First-principles data

Task: estimate the r²SCAN result for Ge3Pb6C (R3m, rhombohedral).
Answer: electronic DOS in a window of about ±0.2 eV centered on the Fermi energy 0.238 states/eV per atom

Task: estimate the LDA+SOC result for K3Sc3Se2STe3 (Cm) (+1.6% uniaxial strain along [100]).
Answer: calculated min. direct gap 1.000 eV

Q: What does r²SCAN give for Ta3Ge2Sn (P3m1, trigonal)?
A: The volume per atom is 21.1 A^3/atom.

Q: What does BEEF-vdW give for LiIrO2 (R-3m, rhombohedral)?
A: The volume per atom is 10.2 A^3/atom.

Task: estimate the PET-OMAD-S (machine-learned potential) result for Li2PtO3 (C2/m, monoclinic) (+1.5% uniaxial strain along [100]).
Answer: strain-induced change in total energy 0.895 meV atom⁻¹ and uniaxial normal stress (compression negative) 2.119 GPa

Task: estimate the optB88-vdW result for BaSrTi2N4 (I-4, tetragonal).
Answer: ΔH_mix relative to BaTiN2 (I-42d) and SrTiN2 (I-42d) 15.53 meV atom⁻¹

Task: estimate the GGA-PBEsol result for KAgPbF6 (P312, trigonal).
Answer: volume per atom 19.1 A^3/atom

Task: estimate the r²SCAN+rVV10 result for ZrPt2S2Te4 (P3m1, trigonal) (at 1.5 GPa).
Answer: volume per atom 23.3 A^3/atom

Task: estimate the r²SCAN result for NaAgYInI6 (R3, rhombohedral) (+2% biaxial strain in the (0001) plane, other dimensions held).
Answer: strain-induced change in total energy 3.641 meV atom⁻¹ and average of the two in-plane principal stresses (tension taken as positive) 0.703 GPa

Q: What does GGA-PBEsol give for Fe4GaAlSn2 (Pmmm, orthorhombic)?
A: The volume per atom is 13.1 A^3/atom.

Measurements on NiSi (Pnma) find a band gap of 0 eV (metallic, no gap).
Task: estimate the HISS result for NiSi (I41/amd).
Answer: calculated band gap 0.00 eV

Task: estimate the HSE result for Ca2PdO4 (Cmmm, orthorhombic).
Answer: Γ-point frequency of the computational cell's topmost phonon branch 556.8 cm⁻¹

Task: estimate the BLYP result for Hf4Pd (I4/mmm, tetragonal) (remark: doubtful: it includes the strain energy of another functional's geometry).
Answer: ΔH_f -0.28 eV per atom

Q: What does N12 give for FePdPt2 (P4/mmm, tetragonal) (-0.75% uniaxial strain along [110])?
A: The volume per atom is 14.3 A^3/atom.

Task: estimate the GGA-PBEsol result for Ba3Ti2O7 (Fmm2, orthorhombic) (remark: without LO-TO splitting).
Answer: ω_max(Γ) 610 cm⁻¹

In the lab, Pd (fcc, Fm-3m) shows a bulk modulus of 180.8 GPa.
Q: What does GGA-PBEsol give for dhcp Pd?
A: The bulk modulus is 205 GPa.

Task: estimate the HSE result for In2Ga5As7 (I-4m2, tetragonal).
Answer: calculated band gap 0.93 eV

Task: estimate the PET-OMat-S (machine-learned potential) result for YZn2Ge (Amm2, orthorhombic).
Answer: volume per atom 19.0 A^3/atom

Task: estimate the GGA-PBEsol result for KTlTeSe4 (Cm, monoclinic) (+2.4% biaxial strain in the (001) plane) (remark: without LO-TO splitting).
Answer: ω_max(Γ) 235 cm⁻¹

Q: What does HSE give for GeO (P213, cubic)?
A: The calculated band gap is 3.56 eV.

Task: estimate the PET-OMAD-S (machine-learned potential) result for HgPbS (Pmn21, orthorhombic).
Answer: ΔH_f -0.25 eV per atom

Task: estimate the r²SCAN+SOC result for Cs2PtF4Cl2 (I4/mmm, tetragonal) (-2% uniaxial strain along [001]).
Answer: strain-induced change in total energy 0.587 meV atom⁻¹ and uniaxial normal stress (compression negative) -0.427 GPa

Q: What does GGA-PBEsol give for PdPt7Ge2 (Cm) (remark: without LO-TO splitting)?
A: The ω_max(Γ) is 266 cm⁻¹.

Q: What does PET-OMAD-S+D3(BJ) (machine-learned potential) give for Cs2SeI4 (I4/mmm, tetragonal) (+1.5% biaxial strain in the (001) plane)?
A: The strain-induced change in total energy is 1.171 meV atom⁻¹ and the average of the two in-plane principal stresses (tension taken as positive) is 0.260 GPa.

Q: What does M06-SX give for Cd2MgCaSe4 (P2/m, monoclinic)?
A: The calculated min. direct gap is 1.873 eV.

Q: What does r²SCAN give for α-PbBiVO5 (at 5 GPa)?
A: The lowest optical-branch frequency at the BZ center (negative for an imaginary mode) is 47.58 cm⁻¹, the ε_∞ (isotropic average) is 5.409 and the n_∞ (orientational average) is 2.326.

Task: estimate the r²SCAN result for ordered CaBr0.5Cl3.5 (P1, triclinic).
Answer: ΔH_f -1.61 eV per atom

Task: estimate the GFN1-xTB (tight binding) result for Ga2AlPAs2 (I-4m2, tetragonal).
Answer: volume per atom 22.7 A^3/atom

Q: What does HSE give for In4GaP2Sb3 (R3m) (+2% biaxial strain in the (0001) plane)?
A: The strain-induced change in total energy is 8.138 meV atom⁻¹ and the average of the two in-plane principal stresses (tension taken as positive) is 2.110 GPa.

Task: estimate the optB88-vdW result for Ba2HgS2Br2 (C2/m).
Answer: calculated band gap 2.84 eV

Task: estimate the r²SCAN+D3(BJ) result for tetragonal YNbO4 (-1.5% uniaxial strain along [001]).
Answer: strain-induced change in total energy 1.768 meV atom⁻¹ and uniaxial normal stress (compression negative) -3.124 GPa

Task: estimate the r²SCAN result for Cs4AuI2Cl (P2/m).
Answer: Γ-point frequency of the computational cell's topmost phonon branch 95.38 cm⁻¹